First-principles data

hexagonal KAgTe (space group P6₃/mmc, No. 194) by r²SCAN+rVV10 → ΔHf -0.7 eV atom⁻¹
hexagonal NaHg₂ (space group P6/mmm, No. 191) by GGA-PBEsol → ΔHf -0.3 eV atom⁻¹; vs experiment: formation enthalpy = -18.5 kcal/mol
orthorhombic ordered Ga₀.₃₇₅Al₀.₆₂₅ (space group Cmmm, No. 65) by r²SCAN → ΔHf 0.1 eV atom⁻¹
triclinic NaBeF₃ (sodium trifluoroberyllate) (space group P1̄, No. 2) by r²SCAN+rVV10 → ΔHf -3.4 eV atom⁻¹
CsSrPSeS3 (space group Pnma) by r²SCAN+rVV10 → ΔHf -1.4 eV atom⁻¹
(NO2)ClF4 (space group C2/m) by r²SCAN+D4 → ΔHf -0.6 eV atom⁻¹
trigonal Be₄P₂Te (space group P3m1, No. 156) by HSE → ΔHf -0.3 eV atom⁻¹
orthorhombic NaTe₃ (space group Cmcm, No. 63) by r²SCAN+rVV10 → ΔHf -0.4 eV atom⁻¹; vs experiment: NaTe3 (P-3c1): formation enthalpy = -0.545 eV/atom (298 K)